Calculations on Cr4Al3 (space group #139) ((001) biaxial strain, ε∥ = +1.6%, ε⊥ = 0) with TASK (remark: doubtful) yield a D(E) averaged from about 0.2 eV below to about 0.2 eV above EF of 0.485 states/eV per atom, a near-EF spin polarization of 18.02 % and a max. atomic spin moment ms of 3.139 Bohr magnetons.
Calculations on MgPd3Cu2 (space group #164) (+1.5% isotropic strain within the (10-10) plane) with DFT-r2SCAN yield a D(E) averaged from about 0.2 eV below to about 0.2 eV above EF of 0.206 states/eV per atom, an E_strained − E_unstrained of 4.245 meV per atom and an average of the two in-plane principal stresses (tension taken as positive) of 3.244 GPa.
Calculations on Sc2Ti6N (space group #225) (+3% axial strain in the [001] direction) with DFT-r2SCAN yield a D(E) averaged from about 0.2 eV below to about 0.2 eV above EF of 1.251 states/eV per atom, an E_strained − E_unstrained of 2.252 meV per atom and a uniaxial stress (+ tensile, − compressive) of 1.447 GPa.
With DFT-r2SCAN, we obtain for Hf3Fe4In (space group #166) a D(E) averaged from about 0.2 eV below to about 0.2 eV above EF of 0.856 states/eV per atom.
Calculations on ReNi4 (space group I4/m) with DFT-r2SCAN yield a D(E) averaged from about 0.2 eV below to about 0.2 eV above EF of 0.638 states/eV per atom, a Voigt–Reuss–Hill shear modulus of 125.6 GPa, a Young's modulus (Voigt–Reuss–Hill average) of 326.5 GPa, a C11 of 399.9 GPa, a C12 of 192.1 GPa and a C13 of 222.4 GPa.
With MS-PBEl, we obtain for NiAg2CuSn2 (space group #71) a D(E) averaged from about 0.2 eV below to about 0.2 eV above EF of 0.439 states/eV per atom.
With r2SCAN+D4, we obtain for BaMgIn3 (space group #119) (under 1 GPa pressure) a D(E) averaged from about 0.2 eV below to about 0.2 eV above EF of 0.303 states/eV per atom.
With DFT-r2SCAN, we obtain for TiRu7 (space group Fm-3m) (on the lattice of TiCo7) a D(E) averaged from about 0.2 eV below to about 0.2 eV above EF of 0.763 states/eV per atom.
Calculations on Mn2CrSnS6 (space group #146) with DFT-HSE06 yield a D(E) averaged from about 0.2 eV below to about 0.2 eV above EF of 0.200 states/eV per atom, a near-EF spin polarization of 100 % and a max. atomic spin moment ms of 4.341 Bohr magnetons.
Calculations on Hf2Ti2IrCu (space group #123) with r2SCAN+SOC yield a D(E) averaged from about 0.2 eV below to about 0.2 eV above EF of 0.423 states/eV per atom.
With DFT-r2SCAN, we obtain for Hf4Ru3Co (space group #47) (-1% isotropic strain within the (001) plane) a D(E) averaged from about 0.2 eV below to about 0.2 eV above EF of 0.355 states/eV per atom, a near-EF spin polarization of 42.96 % and a max. atomic spin moment ms of 1.537 Bohr magnetons.
With WC, we obtain for CoGaAl (space group #131) a D(E) averaged from about 0.2 eV below to about 0.2 eV above EF of 0.506 states/eV per atom.
Calculations on titanium monosilicide (space group #65) (+0.5% axial strain in the [001] direction) with WC yield a D(E) averaged from about 0.2 eV below to about 0.2 eV above EF of 0.548 states/eV per atom and a mean carrier speed at the Fermi energy of 4.277 10⁵ m/s.
With MS1, we obtain for layered perovskite SRO214 (under 5 GPa pressure) a D(E) averaged from about 0.2 eV below to about 0.2 eV above EF of 0.475 states/eV per atom.
Calculations on ordered InSbS1.5Te1.5 (space group #10) with TM yield a D(E) averaged from about 0.2 eV below to about 0.2 eV above EF of 0.222 states/eV per atom.
With DFT-HSE06, we obtain for Ba2Li6In (space group P-3m1) (+3% uniaxial strain along [0001], other dimensions held) (remark: doubtful: the k-mesh, or the interpolation on it, may be too coarse) a D(E) averaged from about 0.2 eV below to about 0.2 eV above EF of 0.417 states/eV per atom, an E_strained − E_unstrained of 1.373 meV per atom and a uniaxial stress (+ tensile, − compressive) of 0.632 GPa.
With DFT-r2SCAN, we obtain for ordered Zr0.5Ti0.5FeIrIn (space group #115) (in the ZrTiFe2Ir2Al2 lattice) a D(E) averaged from about 0.2 eV below to about 0.2 eV above EF of 0.163 states/eV per atom.
With rVV10, we obtain for Mn2Fe3In4 (space group #164) (under 12 GPa pressure) a D(E) averaged from about 0.2 eV below to about 0.2 eV above EF of 0.632 states/eV per atom, a near-EF spin polarization of -17.45 % and a max. atomic spin moment ms of 2.955 Bohr magnetons.
With OFR2, we obtain for Ti2Co4ZnAl (space group #123) a D(E) averaged from about 0.2 eV below to about 0.2 eV above EF of 0.568 states/eV per atom.
Calculations on NiGeO2 (space group P4/nmm) with r2SCAN+rVV10 yield a D(E) averaged from about 0.2 eV below to about 0.2 eV above EF of 0.092 states/eV per atom.
With MS2, we obtain for NbW2Pt2Al4 (space group #21) (under 8 GPa pressure) (remark: doubtful: the average over energy may be far from the value at the Fermi level itself, and can even change the other way) a D(E) averaged from about 0.2 eV below to about 0.2 eV above EF of 0.660 states/eV per atom.
With revTPSS, we obtain for TiCoCuAl (space group #216) a D(E) averaged from about 0.2 eV below to about 0.2 eV above EF of 0.886 states/eV per atom and a mean carrier speed at the Fermi energy of 2.477 10⁵ m/s.
With DFT-r2SCAN, we obtain for CoNi7 (space group #225) a D(E) averaged from about 0.2 eV below to about 0.2 eV above EF of 1.023 states/eV per atom, a near-EF spin polarization of -76.34 % and a max. atomic spin moment ms of 1.962 Bohr magnetons.
Calculations on Ta4SnC2Se (space group P-6m2) (-1.5% uniaxial strain along [1-100]) with DFT-PBEsol yield a D(E) averaged from about 0.2 eV below to about 0.2 eV above EF of 0.360 states/eV per atom and a uniaxial stress (+ tensile, − compressive) of -3.644 GPa.